First-principles data

r2SCAN+D3(BJ) gives InS (R-3m) (-3% biaxial strain in the (0001) plane) an energy relative to the unstrained cell of 16.05 meV/atom and a mean in-plane stress, positive in tension of -3.336 GPa.

optB88-vdW predicts that Bi2 Cs1 F7 (No. 65) (+0.75% uniaxial strain along [001]) has an energy relative to the unstrained cell of 0.443 meV/atom and a uniaxial stress, positive in tension of 0.935 GPa.

r2SCAN predicts that ordered Ge0.625Si0.375 (No. 6) (+1.2% biaxial strain in the (001) plane) has an energy relative to the unstrained cell of 3.762 meV/atom and a mean in-plane stress, positive in tension of 2.270 GPa.

PBEsol gives Si (No. 12) (+4.5% biaxial strain in the (001) plane) an energy relative to the unstrained cell of 38.37 meV/atom and a mean in-plane stress, positive in tension of 6.252 GPa.

r2SCAN gives Rb2MgCdF6 (Fm-3m) (+2.25% biaxial strain in the (001) plane, other dimensions held) an energy relative to the unstrained cell of 7.535 meV/atom and a mean in-plane stress, positive in tension of 3.345 GPa.

PBEsol predicts that Ga2Al3P4As (Imm2) (+2.4% biaxial strain in the (010) plane) has an energy relative to the unstrained cell of 12.65 meV/atom and a mean in-plane stress, positive in tension of 3.967 GPa.

PET-OMat-S (machine-learned potential) predicts that CaGe2O5 (P-1) (-1% biaxial strain in the (100) plane) has an energy relative to the unstrained cell of 1.972 meV/atom and a mean in-plane stress, positive in tension of -2.694 GPa.

r2SCAN+rVV10 gives zinc-blende HgSe (No. 216) (-1.5% uniaxial strain along [111], other dimensions held) an energy relative to the unstrained cell of 1.669 meV/atom and a uniaxial stress, positive in tension of -1.191 GPa.

LDA gives Ga2Te5 (I4/m) (+1.2% shear strain between [001] and [110]) an energy relative to the unstrained cell of 0.251 meV/atom and a shear stress of 0.222 GPa.

PET-OMat-S+D3(BJ) (machine-learned potential) predicts that β-GaSe (-1.5% uniaxial strain along [1-100]) has an energy relative to the unstrained cell of 1.432 meV/atom and a uniaxial stress, positive in tension of -1.319 GPa.

PBEsol gives ScGa2AlN4 (P3m1) (-3% biaxial strain in the (0001) plane) an energy relative to the unstrained cell of 25.54 meV/atom and a mean in-plane stress, positive in tension of -11.70 GPa.

BEEF-vdW gives Ag2 Ni1 O4 Pt1 (No. 10) (-3% uniaxial strain along [010]) an energy relative to the unstrained cell of 7.532 meV/atom and a uniaxial stress, positive in tension of -5.873 GPa.

PET-MAD-S 1.6 (machine-learned potential) gives Al3 N1 P2 (No. 115) (+3% uniaxial strain along [001]) an energy relative to the unstrained cell of 5.030 meV/atom and a uniaxial stress, positive in tension of 3.394 GPa.

PET-MAD-S 1.6 (machine-learned potential) predicts that RaSrSTe (R3m) (+3% uniaxial strain along [0001], other dimensions held) has an energy relative to the unstrained cell of 5.187 meV/atom and a uniaxial stress, positive in tension of 1.523 GPa.

vdW-DF2 predicts that Mg2 O3 Zn1 (No. 129) (+3% uniaxial strain along [100]) has an energy relative to the unstrained cell of 6.049 meV/atom and a uniaxial stress, positive in tension of 6.334 GPa.

PBEsol predicts that Hf1 O4 Sn1 (No. 65) (-0.75% biaxial strain in the (100) plane) has an energy relative to the unstrained cell of 2.471 meV/atom and a mean in-plane stress, positive in tension of -4.114 GPa.